According to r2SCAN, a vacancy on the oxygen sublattice complexed with carbon replacing oxygen (V_{O}–C_{O}) in hexagonal lanthanum sesquioxide (lowest-energy state along the hop path) (remark: a rival form or path lies close; not checked against measurements) has a defect relaxation volume for q = 0 of 9.4 Å³.
According to ωB97M-V//ωB97X-D3(BJ), the gas-phase dissociative electron attachment e⁻ + TiCl(OMe)3 → TiCl(OMe)2 + OCH3⁻ (remark: not checked against measurements) has an E_th (thermochemical, 0 K) of 2.34 eV.
According to ωB97M-V//ωB97X-D3(BJ), the gas-phase dissociation NbMe3⁺ → NbMe2⁺ + CH3 (remark: not checked against measurements) has a ΔE_diss(0 K) of 3.03 eV.
According to RPBE//rev-vdW-DF2, the reaction CH2C(O)CHCCHC* → CHC(O)CHCCHC* + H* on Ru(0001) has an activation barrier relative to the adsorbed reactant of 0.90 eV.
At the RPBE//r2SCAN+rVV10 level, the reaction O-H* + Si2Cl6 → O-Si(SiCl3)Cl2* + HCl (first ligand exchange; SiCl3 = trichlorosilyl) on (0001)-oriented α-Al2O3 with a hydroxylated surface, 15.3 bridge-bonded OH per nm² (1.37 nm² surface cell) (remark: not checked against measurements; other bonds change too) shows a reaction energy with both reactants and products at infinite separation of 0.84 eV, an E_rxn with the gaseous product still adsorbed, relative to the separated reactants of 0.69 eV and an energy of desorption of the gaseous product of 0.15 eV.
According to r2SCAN, an O atom (bonded to 1 In and 2 Zn; 3.72 Å from the defect) at interstitial H (charge -1; as a hydroxyl; nearest metals Zn at 2.2 Å, In at 2.6 Å, Ga at 2.6 Å, In at 2.7 Å and In at 2.8 Å) in amorphous phase of InGaZnO4 (3 K/ps quench) (remark: not checked against measurements; a learned potential made the glass; metals trap two of the electrons, and in HSE06 such forms are almost never as stable as charge +1; includes a lasting rearrangement of the glass; without the cell's charged background, about 0.2 eV higher per unit of positive charge; with the core hole its sign may differ) has an initial-state contribution to the O 1s binding energy shift from the average over O atoms in the defect-free film of -0.33 eV and an O 1s binding energy shift in the initial-state approximation, relative to the same atom without the defect of -0.06 eV.
At the CCSD(T)//ωB97X-D3(BJ) level, the gas-phase dissociative electron attachment e⁻ + PMe2(NHMe) → PMe2 + NHMe⁻ (remark: not checked against measurements) shows an E_th (thermochemical, 0 K) of 2.78 eV.
According to r2SCAN+rVV10, w-Al0.67Sc0.33N with 18.8% Ge and 6.25% compensating vacancies on the cation sublattice (fully relaxed Al20Sc16Ge9N48 supercell, one special quasi-random structure) (remark: not checked against measurements) has a lattice parameter a of 3.296 Å and a c-axis lattice parameter of 4.933 Å.
At the r2SCAN+rVV10//rev-vdW-DF2 level, the reaction Rh(CH2CHCHCH2)(Cp)* → Rh(cyclo[CCHCHCHCH])(CH2CHCHCH2)* + H* on Rh(211) (remark: the same calculation in rev-vdW-DF2 missed its lab check; the slab's lower magnetic state isn't used) shows an activation barrier relative to the adsorbed reactant of 0.50 eV and a saddle-point energy with respect to the gaseous reactant of -3.88 eV.
At the DD-r2SCAN level, C on O's site in monoclinic HfO2 [P21/c] (on the O site with 3 Hf neighbours at a mean 2.08 Å, net spin 0 μB at charge +4 and 1 μB at charge +3, in a metastable form at charge +4) (remark: it has rearranged away from the named sites; such values missed their lab check) shows a free-to-bound emission linewidth at 0 K (electron capture in charge state +4) of 0.56 eV.
According to detailed balance with unit sticking on optB88-vdW//rev-vdW-DF2, the CO adsorbate on the Ni/Si-terminated NiSi(111) facet (remark: the same calculation in rev-vdW-DF2 missed its lab check on binding energies) has a log10(k_des/s⁻¹) at 200 °C of 6.2, a log10(k_des/s⁻¹) at 300 °C of 7.8 and a log10(k_des/s⁻¹) at 400 °C of 9.0.
At the r2SCAN level, an O atom (bonded to 1 In, 1 Ga and 1 Zn; 3.18 Å from the defect) at an O vacancy (charge 0; the missing O was bonded to 1 In, 1 Ga and 2 Zn; nearest metals Ga at 1.7 Å, Zn at 1.8 Å, Zn at 1.9 Å, In at 2.6 Å and Ga at 3.3 Å) in amorphous In-Ga-Zn oxide (In:Ga:Zn = 3:1:2) (remark: such values missed their lab check; a learned potential made the glass) shows a nuclear quadrupole coupling constant C_Q of ¹⁷O of 4.43 MHz and an electric field gradient asymmetry parameter of 0.53.
At the r2SCAN+rVV10 with PBEsol's Born charges and ε∞ level, a MgO/BeO superlattice (rock salt, (001) orientation) (3 and 1 cation planes in turn, stress-free, space group P21, pseudocubic axes a ≤ b, single domain at 0 K and fixed strain) (remark: not checked against measurements; functionals give different space groups; r2SCAN+rVV10 misses the rise in permittivity seen in real (Be,Mg)O films) shows a secant permittivity along the layer normal between ±1 MV/cm of 12.0, an out-of-plane polarisation induced by a field of 1 MV/cm of 0.97 μC/cm² and an energy storage density at 1 MV/cm perpendicular to the layers of 0.48 J/cm³.
According to r2SCAN-D4//ωB97X-D3(BJ), the gas-phase dissociation TiF4(C2H4) → TiF3(C2H4) + F (remark: not checked against measurements) has a bond cleavage energy at 0 K of 5.34 eV.
According to ωB97M-V//ωB97X-D3(BJ), the dissociation of gaseous CrOCl⁺ into CrCl and O⁺ (remark: not checked against measurements; a ground state's spin is unsure) has a ΔE_diss(0 K) of 9.14 eV.
At the ωB97X-D3(BJ) level, the transition state of the gas-phase reaction Hf(CH3O)3Cp + Si(OH)(CH3)(OSiH3)2 → Hf(OSi(CH3)(OSiH3)2)(CH3O)2Cp + CH3OH (singlet path; second reactant: a molecular model of a silanol beside a methyl; surface modeled: a low-k organosilicate) shows a H-O distance (forming bond) of 1.27 Å and a Mayer bond order of the incipient H···O bond of 0.39.
According to r2SCAN on r2SCAN+rVV10 geometries, an unsupported (110) nanosheet comprising 8 cationic layers of orthorhombic Pca21-ZrO2 (bulk spontaneous polarization along [001], 2×1 surface supercell, clean faces) (remark: not checked against measurements) has an E_surf (mean of both faces) of 1.65 J/m^2, an energy with respect to the bulk monoclinic (P21/c) phase of 529.4 meV per cation, an energy of the parent bulk crystal relative to the bulk monoclinic (P21/c) phase of 50.0 meV per cation and a magnitude of the vacuum potential step across the slab of 0.00 eV.
According to r2SCAN+rVV10, CH4 on unpassivated, bare Ti(0001) (non-dissociative adsorption, θ = 0.84 nm⁻²) (remark: the slab's magnetism is unchecked; the slab's magnetism is probably much exaggerated) has a shortest adsorbate-surface H(ads)···Ti(surf) contact (non-bonded) of 2.93 Å and a largest-magnitude change in C-H bond length on adsorption (signed) of 0.005 Å.
At the ωB97M-V//ωB97X-D3(BJ) level, gaseous SnMe(OMe) (name: methoxo(methyl)tin) shows a proportion of Sn 5p character in the extra electron's orbital in the optimised anion structure of 92 % and an RMS radius of the excess-electron orbital in the relaxed anion of 2.2 Å.
According to r2SCAN, an O atom (bonded to 3 Ga; 3.62 Å from the defect) at interstitial H (charge +1; as a hydroxyl; nearest metals Ga at 2.3 Å, Zn at 2.4 Å, Zn at 2.7 Å, Zn at 2.7 Å and Ga at 3.2 Å) in amorphous oxide with a metal composition of In:Ga:Zn = 1:3:2 (remark: not checked against measurements; a learned potential made the glass; without the cell's charged background, about 0.2 eV higher per unit of positive charge; with the core hole its sign may differ) has an initial-state contribution to the O 1s binding energy shift from the average over O atoms in the defect-free film of -0.11 eV and an O 1s binding energy shift in the initial-state approximation, relative to the same atom without the defect of 0.14 eV.
At the PBEsol level, the ledge along [010] on the (100) surface terminated by the Al layer of nickel monoaluminide [Pm-3m] (single-height unreconstructed steps separated by 11.4 Å terraces on (401), edge termination ranked second in stability by PBEsol at the centre of the chemical potential window, lowest coordination number 6 on Al, surplus of 0.5 Al atoms per period with respect to bulk and terraces) (remark: may include a rearrangement that the flat terrace's cell can't make) shows a reduction in step energy per period due to relaxation of 180 meV.
According to HSE06-D3(BJ)//r2SCAN+rVV10, the etch step (*N)3Si(NH2) + HF(g) → (*N)3SiF + NH3(g) (HF replacing NH2) on NH2/NH-terminated a-Si3N4 (4.3 NH2 nm⁻², 4.3 NH nm⁻²) (surface Si with pre-reaction bonds to N of 1.72, 1.75, 1.77 and 1.77 Å, of which the 1.72 Å one breaks, lateral cell area 1.16 nm²) (remark: its edge-sharing tetrahedra may be unusually reactive; one patch of a glass that a learned potential made; one site of one small amorphous model; the surface is metastable, as it has a lower form) has a calculated E_g (thin slab with surface states, after the step, any gaseous product desorbed) of 4.51 eV, an E_HOMO − E_vac of the slab (after the step, any gaseous product desorbed) of -5.37 eV and a lowest unoccupied energy level of the slab relative to vacuum after the reaction step and removal of any gaseous product of -0.85 eV.
According to ωB97M-V//r2SCAN+rVV10, the reaction Cd* + 2 F* + CH4(g) → Cd vacancy + CdF(CH3)(g) + HF(g) at a top Cd atom (originally bonded to 7 F) on CdF2(111) (1.50 nm² cell) (remark: r2SCAN+rVV10 missed its lab check on which materials etch) has an overall energy of reaction per atom etched of 5.15 eV.
According to HSE06 on r2SCAN geometries (VASP), Sn_P at the ISF on the (111) plane in indium monophosphide [F-43m] (net charge -1 e) (remark: not checked against measurements; uncertain by about 0.005 eV from the potential step across the fault) has a dopant segregation energy at the site closest to the fault plane, taken from the side of the polar fault with the lower dopant energy, negative values meaning segregation is favored of 0.018 eV and a dopant segregation energy at the most favorable site near the fault, taken from the side of the polar fault with the lower dopant energy, negative values meaning segregation is favored of 0.004 eV.
At the PBEsol on HSE06 geometries level, a vacancy on the nitrogen sublattice (V_{N}) in wurtzite aluminium nitride [P63mc] (charge -2, spin 1/2, about Cs symmetry, nucleus: Al with 3 N at 1.95 to 1.96 Å, 2.69 Å from the atom with the most spin, mean of 2 alike) shows a Voronoi atomic spin population ρ of 0.170 electrons.
At the RPBE level, Cu2Cd Laves phase [P63/mmc] (remark: not checked against measurements) shows a Sharvin conductance per unit area through the (0001) plane of 0.704 ×10¹⁵ S/m², a Sharvin conductance per unit area through the (10-10) plane of 0.778 ×10¹⁵ S/m², a Sharvin conductance per unit area through the (11-20) plane of 0.804 ×10¹⁵ S/m², a Sharvin conductance per unit area through the (10-11) plane of 0.772 ×10¹⁵ S/m² and a direction-averaged specific Sharvin conductance of 0.771 ×10¹⁵ S/m².
According to r2SCAN, ZnO (wurtzite), Mg content 50% of all cation sites, adjacent basal planes filled in turn by Mg (fully relaxed Zn24Mg24O48 supercell) (remark: not checked against measurements) has a longitudinal wave velocity along the c axis at constant electric displacement of 7.09 km s⁻¹.
At the HISS level, oxygen vacancy (V_O) close to the interface between amorphous SiO2 and amorphous InGaZnO4 (1.3 Å from interface 1 on the amorphous InGaZnO4 side) (remark: one site in one model; shallow levels aren't counted; a lower structure may be missing) shows a stable charge state at the a-InGaZnO4 VBM of 2 e and a thermodynamically stable charge state for E_F at the a-InGaZnO4 CBM of 0.00 e.
According to ωB97M-V/SMD//B3LYP-D4, hydrolysis of the Si–Sn bond in the SiGeSn cluster model Si(OH)3-SnH3 by H2O in aqueous solution (3 additional explicit water molecules, pure water, associative mechanism) (remark: this method missed its lab check) has a ΔG of the reactant complex vs. separated reactants (25 °C) of 10.4 kJ/mol, a Gibbs energy of activation Δ‡G for TS1 measured from the isolated reactants (formation of the Si-O bond, 25 °C) of 54.1 kJ/mol, a G(first intermediate, adduct) − G(separated reactants) at 25 °C of 48.8 kJ/mol, a relative free energy of TS2 at 25 °C (Si-Sn cleavage, separated reactants taken as zero) of 59.0 kJ/mol, a Gibbs free energy change at 25 °C from the separated reactants to the second intermediate, with the bond broken and a new group bonded to the central atom of 32.6 kJ/mol and a Gibbs free energy of TS3 (Si-O bond formation) relative to the separated reactants at 25 °C of 49.5 kJ/mol.
According to HSE06 + Boltzmann transport with a constant mean free path, Rb2Au3Tl intermetallic [Pmma] (structure optimized with r2SCAN, axes chosen so that c > b > a) (remark: the same calculation in r2SCAN missed its lab check; the mean Hall coefficient's sign depends on the scattering that is assumed; so anisotropic that a polycrystal's value can lie far from the mean) has an ordinary low-field Hall coefficient R_H for B ∥ a at 295 K (negative for electrons) of -90.4 ×10⁻¹⁰ m³/C, a normal Hall coefficient at 295 K (low field along b, negative for n-type conduction) of 48.9 ×10⁻¹⁰ m³/C, an ordinary Hall coefficient R_0 in the low-field limit (T = 295 K, H ∥ c, negative for electrons) of 22.6 ×10⁻¹⁰ m³/C and an ordinary Hall coefficient R_0 in the weak-field limit at 295 K, averaged over directions (negative for electron-like carriers) of -6.29 ×10⁻¹⁰ m³/C.
According to PBEsol, wurtzite GaN with Sc on 25% of the cation sites ((0001) film at +2% biaxial strain, one quasi-random Ga36Sc12N48 cell, uniform polarization reversal through the layered hexagonal structure) (remark: not checked against measurements) has a polarization switching barrier of 262.9 meV per formula unit and a total energy change on polarization reversal with the dopant configuration frozen of 2.1 meV per formula unit.
At the PBE0-D3(BJ) level, the gas-phase reaction SiMe3(OtBu) → SiMe2(OtBu) + Me shows a Si-C bond distance to the departing ligand in the reactant complex of 1.873 Å, a Σ(Wiberg-Mayer bond orders) to the leaving ligand of 0.85, a relaxed bond force constant k_relaxed for the bond that dissociates of 281 N/m, a Bader charge of the leaving ligand in the reactant of -0.72 e and a vertical electronic dissociation energy (unrelaxed fragments) of 426 kJ/mol.